First-principles data

Task: estimate the r²SCAN result for PdRhSc₂ in P4/mmm, No. 123.
Answer: average Bader volume per Sc atom 10.5 Å3, average Bader volume per Rh atom 23.9 Å3 and average Bader volume per Pd atom 23.9 Å3

Q: What does r2SCAN+rVV10 shifted to the HSE06 gap give for CsSmS2 in R-3m?
A: The refractive index n (λ → ∞) is 2.18, the electronic part of the relative permittivity (ε_el) is 4.74, the refractive index at 589 nm is 2.28, the Δn(λ → ∞) is 0.069, the birefringence at a wavelength of 589 nm is 0.087 and the Abbe number is 14.

Task: estimate the r2SCAN+rVV10 result for ordered K₀.₂Na₀.₈Br in C2/m, No. 12.
Answer: n-type DOS effective mass 0.34 m0, N_c at room temperature 5e+18 cm^-3, energy separation to the next conduction band 2.00 eV, effective hole mass 2.8 m0, m*_DOS,h 5.2 m0 and effective DOS N_v (T = 300 K) 2.9e+20 cm^-3

Task: estimate the r²SCAN result for V4W3Ru2 in P-3m1.
Answer: interband part of Im ε(ω) at a photon energy of 0.5 eV 133, interband part of Im ε(ω) at a photon energy of 0.75 eV 65, interband part of Im ε(ω) at a photon energy of 1 eV 46, interband part of Im ε(ω) at a photon energy of 1.25 eV 40, interband part of Im ε(ω) at a photon energy of 1.5 eV 36 and interband part of Im ε(ω) at a photon energy of 2 eV 35